Within DFT-HSE06, platinum incorporated on the silicon sublattice (Pt_Si) in 3C-SiC (No. 216) (3C polytype, charge -1, spin 3/2, about Td symmetry, nucleus: Pt with 4 C at 2.07 Å, part of the defect and with the most spin) (remark: transition-metal guests' couplings missed their lab check; much of the isotropic part may be the PAW potential's error; the orbital term is left out, and may be large) is found to have a principal component of A(¹⁹⁵Pt) with the smallest absolute value of -496 MHz, a ¹⁹⁵Pt hyperfine A-tensor eigenvalue of intermediate magnitude of -496 MHz, a largest-magnitude principal value of the ¹⁹⁵Pt hyperfine tensor of -496 MHz and a ¹⁹⁵Pt isotropic hyperfine constant from core spin polarization of -376 MHz.